DFT results

HSE run on HfZrCS (No. 164), substitutional tellurium on the sulfur site (TeS), substituted fraction x = 1/8 finished: density of states within about 0.4 eV of the Fermi energy = 0.175 states/eV per atom
HISS run on Y2RhAl8 (No. 123), neutral aluminum vacancy (VAl) (site 1 of 3), 33-atom simulation cell finished: density of states within about 0.4 eV of the Fermi energy = 0.243 states/eV per atom
rev-vdW-DF2 run on Ra2AsI (No. 166), neutral iodine vacancy (VI), 28-atom supercell, referenced to the pure elements (remark: doubtful: it includes the strain energy of another functional's geometry) finished: defect formation energy = 3.94 eV
GGA-PBEsol run on Ca2SiTe4 (No. 65) finished: density of states within about 0.4 eV of the Fermi energy = 0.316 states/eV per atom, G_VRH = 16.62 GPa, aggregate Young's modulus Y (VRH) = 42.23 GPa, Poisson's ratio (Voigt–Reuss–Hill average) = 0.271, longitudinal acoustic velocity (polycrystalline average) = 3.451 km s⁻¹, speed of sound (shear waves, polycrystal) = 1.935 km s⁻¹
r²SCAN run on MoNi2Cu (P4/mmm), (110) surface, 7.3 Å film (remark: doubtful) finished: density of states within about 0.2 eV of the Fermi energy = 0.821 states/eV per atom
GGA-PBEsol run on BaZn2AsSb (100) surface (No. 129), film thickness 9.7 Å finished: work function φ = 3.59 eV
GGA-PBEsol run on Cs5CuSb2 (11-20) surface (No. 166), film thickness 12.7 Å finished: electron affinity χ = 1.64 eV
HSE run on NaAg2Cl3 (I4/mmm), (100) surface, 5.8 Å film finished: calculated minimum direct energy gap = 2.957 eV
GGA-PBEsol run on Cs6Fe2O5 (Cm), Al substituting for Fe (site 1 of 2), 1 in 4 finished: calculated largest eigenvalue gap in the neighborhood of the Fermi level = 0.581 eV, calculated ε(lowest unoccupied) − ε(highest occupied) = 0.358 eV
sX-LDA run on Y2AuSi2 (100) surface (No. 127), film thickness 13.6 Å finished: work function φ = 3.21 eV
GGA-PBEsol run on Ba2Nb5O9 (No. 123), substitutional gold on the niobium site (AuNb) (5-fold site), substituted fraction x = 1/10 finished: density of states within about 0.4 eV of the Fermi energy = 0.146 states/eV per atom
HSE run on Ra2TlTaO6 (Fm-3m), (110) surface, 9.0 Å film finished: calculated minimum direct energy gap = 1.756 eV